{"formula": "monoclinic yttrium aluminum silicide Y2Al3Si2", "sg": "C2/m", "case": "-3.6% biaxial strain parallel to (100)", "xc": "r2SCAN+SOC", "density of states within about 0.2 eV of the Fermi level [states/eV per atom]": 0.279}
{"formula": "tetragonal MoAg4 intermetallic", "sg": "I4/mmm", "xc": "DFT-r2SCAN", "density of states within about 0.2 eV of the Fermi level [states/eV per atom]": 0.392}
{"formula": "tetragonal niobium tin arsenide NbSnAs", "sg": "P4/nmm", "xc": "DFT (LDA)", "density of states within about 0.2 eV of the Fermi level [states/eV per atom]": 0.389}
{"formula": "monoclinic titanium vanadium nitride Ti3V2N4", "sg": "C2/m", "case": "at a pressure of 16 GPa", "xc": "DFT (LDA)", "density of states within about 0.2 eV of the Fermi level [states/eV per atom]": 0.263}
{"formula": "orthorhombic MgLuCu2 intermetallic", "sg": "Amm2", "xc": "DFT-r2SCAN", "density of states within about 0.2 eV of the Fermi level [states/eV per atom]": 0.553, "mean Fermi velocity [10⁵ m/s]": 5.239, "energy relative to the Fm-3m structure [meV/atom]": 24.82}
{"formula": "tetragonal CsO2", "sg": "I4/mmm", "case": "-1.2% biaxial strain in the (001) plane", "xc": "WC", "remark": "doubtful: the average over energy may be far from the value at the Fermi level itself, and can even change the other way", "density of states within about 0.2 eV of the Fermi level [states/eV per atom]": 2.261}
{"formula": "tetragonal Mn2Fe4SiGe", "sg": "P4/mmm", "xc": "optB88-vdW", "density of states within about 0.2 eV of the Fermi level [states/eV per atom]": 0.979, "spin polarisation near the Fermi level [%]": 97.45, "largest spin moment on one atom [μB]": 2.571}
{"formula": "MnAl", "sg": "Pm-3m", "xc": "DFT-PBEsol", "density of states within about 0.2 eV of the Fermi level [states/eV per atom]": 1.040, "mean Fermi velocity [10⁵ m/s]": 2.636, "spin polarisation near the Fermi level [%]": -82.18, "largest spin moment on one atom [μB]": 1.822, "expt.": "MnAl (τ, P4/mmm): ordered moment 1.94 μB (for Mn)"}
{"formula": "orthorhombic PtNO2F6", "sg": "Cmmm", "case": "at a pressure of 2 GPa", "xc": "r2SCAN+D3(BJ)", "density of states within about 0.2 eV of the Fermi level [states/eV per atom]": 0.529, "spin polarisation near the Fermi level [%]": -93.87, "largest spin moment on one atom [μB]": 0.470}
{"formula": "cubic IrIn4 intermetallic", "sg": "Im-3m", "xc": "PBEsol+SOC", "density of states within about 0.2 eV of the Fermi level [states/eV per atom]": 0.789}
{"formula": "rhombohedral palladium zinc oxide PdZnO2", "sg": "R-3m", "case": "under +1.8% shear between [1-100] and [0001]", "xc": "DFT-PBEsol", "density of states within about 0.2 eV of the Fermi level [states/eV per atom]": 0.671, "mean Fermi velocity [10⁵ m/s]": 3.782, "energy relative to the unstrained cell [meV/atom]": 0.547, "shear stress [GPa]": 0.862}
{"formula": "orthorhombic barium strontium aluminum germanide BaSrAl4Ge4", "sg": "Cmmm", "xc": "DFT-PBEsol", "density of states within about 0.2 eV of the Fermi level [states/eV per atom]": 0.211}
{"formula": "rhombohedral ordered In0.75Al0.25P", "sg": "R-3m", "case": "under uniaxial strain of -1.5% in the [0001] direction", "xc": "DFT-HSE06", "density of states within about 0.2 eV of the Fermi level [states/eV per atom]": 0.352}
{"formula": "tetragonal titanium tantalum antimonide Ti5TaSb2", "sg": "P-4m2", "case": "under uniaxial strain of +2% in the [001] direction", "xc": "v2-sregTM", "remark": "doubtful: the average over energy may be far from the value at the Fermi level itself, and can even change the other way", "density of states within about 0.2 eV of the Fermi level [states/eV per atom]": 1.549}
{"formula": "TaTi5Pt2", "sg": "P-4m2", "xc": "DFT-r2SCAN", "density of states within about 0.2 eV of the Fermi level [states/eV per atom]": 0.927, "shear modulus (Hill average) [GPa]": 79.36, "Young's modulus (Hill average) [GPa]": 207.8, "elastic constant C11 [GPa]": 312.6, "elastic constant C12 [GPa]": 111.5, "elastic constant C13 [GPa]": 114.8}
{"formula": "Zr3NbAl2C2", "sg": "P3m1", "xc": "DFT-PBEsol", "density of states within about 0.2 eV of the Fermi level [states/eV per atom]": 0.378, "shear modulus (Hill average) [GPa]": 99.62, "Young's modulus (Hill average) [GPa]": 242.7, "elastic constant C11 [GPa]": 276.5, "elastic constant C12 [GPa]": 70.80, "elastic constant C13 [GPa]": 88.98}
{"formula": "hexagonal Co3Ni intermetallic", "sg": "P-6m2", "case": "-0.5% biaxial strain parallel to (0001)", "xc": "rSCAN", "density of states within about 0.2 eV of the Fermi level [states/eV per atom]": 0.759, "mean Fermi velocity [10⁵ m/s]": 3.755, "spin polarisation near the Fermi level [%]": -66.67, "largest spin moment on one atom [μB]": 1.804, "energy relative to the unstrained cell [meV/atom]": 0.910, "mean in-plane stress, positive in tension [GPa]": -2.682}
{"formula": "tetragonal palladium tin telluride Pd5SnTe2", "sg": "I4/mmm", "case": "-1% biaxial strain parallel to (001)", "xc": "rev-vdW-DF2", "density of states within about 0.2 eV of the Fermi level [states/eV per atom]": 0.332, "energy relative to the unstrained cell [meV/atom]": 1.639, "mean in-plane stress, positive in tension [GPa]": -1.462}
{"formula": "orthorhombic Zr2Al3 intermetallic", "sg": "Fdd2", "case": "-3% biaxial strain parallel to (001)", "xc": "DFT-HSE06", "density of states within about 0.2 eV of the Fermi level [states/eV per atom]": 0.382}
{"formula": "tetragonal scandium platinum antimonide ScPt5Sb", "sg": "P4/mmm", "case": "at a pressure of 4.5 GPa", "xc": "SCAN+rVV10", "density of states within about 0.2 eV of the Fermi level [states/eV per atom]": 0.176}
{"formula": "tetragonal Ti2NbMn3 intermetallic", "sg": "P4/mmm", "case": "under uniaxial strain of -0.75% in the [001] direction", "xc": "DFT (LDA)", "density of states within about 0.2 eV of the Fermi level [states/eV per atom]": 0.834, "energy relative to the unstrained cell [meV/atom]": 0.864, "uniaxial stress, positive in tension [GPa]": -2.630}
{"formula": "monoclinic Pd4AuIn intermetallic", "sg": "C2/m", "case": "-0.8% biaxial strain parallel to (001)", "xc": "DFT-r2SCAN", "density of states within about 0.2 eV of the Fermi level [states/eV per atom]": 0.410, "energy relative to the unstrained cell [meV/atom]": 1.134, "mean in-plane stress, positive in tension [GPa]": -1.418}
{"formula": "orthorhombic zirconium vanadium carbide ZrV2C", "sg": "Cmcm", "case": "-1.2% biaxial strain parallel to (010)", "xc": "DFT-r2SCAN", "density of states within about 0.2 eV of the Fermi level [states/eV per atom]": 0.681, "energy relative to the unstrained cell [meV/atom]": 4.927, "mean in-plane stress, positive in tension [GPa]": -5.167}
{"formula": "Pt2Ga2Sn", "sg": "P-3m1", "xc": "DFT (LDA)", "density of states within about 0.2 eV of the Fermi level [states/eV per atom]": 0.267}
{"formula": "rhombohedral In5N3PAs", "sg": "R3m", "xc": "DFT-r2SCAN", "remark": "doubtful", "density of states within about 0.2 eV of the Fermi level [states/eV per atom]": 0.061}
{"formula": "Pt4Co4Ga", "sg": "I4/mmm", "xc": "DFT-HSE06", "density of states within about 0.2 eV of the Fermi level [states/eV per atom]": 0.309, "spin polarisation near the Fermi level [%]": -28.12, "largest spin moment on one atom [μB]": 2.404}
{"formula": "tetragonal Ti5MoCo4 intermetallic", "sg": "P4/mmm", "case": "+0.75% biaxial strain parallel to (001)", "xc": "DFT-PBEsol", "density of states within about 0.2 eV of the Fermi level [states/eV per atom]": 1.018, "energy relative to the unstrained cell [meV/atom]": 1.330, "mean in-plane stress, positive in tension [GPa]": 2.561}
{"formula": "tetragonal chromium monoboride", "case": "at a pressure of 10 GPa", "xc": "MVS", "density of states within about 0.2 eV of the Fermi level [states/eV per atom]": 0.512}
{"formula": "tetragonal yttrium manganese iron silicide Y2Mn3FeSi4", "sg": "P-4m2", "case": "under +4.5% shear between [001] and [110]", "xc": "DFT-r2SCAN", "density of states within about 0.2 eV of the Fermi level [states/eV per atom]": 0.529, "spin polarisation near the Fermi level [%]": -29.26, "largest spin moment on one atom [μB]": 2.455}
{"formula": "orthorhombic titanium molybdenum silicide Ti3MoSi4", "sg": "Pmmm", "xc": "DFT-HSE06", "density of states within about 0.2 eV of the Fermi level [states/eV per atom]": 0.345}
{"formula": "hexagonal calcium zinc silicide CaZnSi", "sg": "P63/mmc", "case": "(0001)-plane biaxial strain: -2.25%, cell clamped out of plane", "xc": "DFT-HSE06", "density of states within about 0.2 eV of the Fermi level [states/eV per atom]": 0.132}
{"formula": "tetragonal GdMnRuSn2 intermetallic", "sg": "I-4m2", "xc": "DFT-PBEsol", "density of states within about 0.2 eV of the Fermi level [states/eV per atom]": 0.510, "spin polarisation near the Fermi level [%]": -18.46, "largest spin moment on one atom [μB]": 6.847}